First-principles data

BaSr5As3 in Cmmm
functional: r2SCAN
calculated band gap: 0.00 eV

CoSi in C2/m
functional: r2SCAN
volume: 11.5 Å³ per atom

CuCoO2 in I213
functional: r²SCAN+U
energy of formation: -0.69 eV per atom

ZnReCl6 in P-31c
functional: r²SCAN+rVV10
energy of formation: -1.12 eV per atom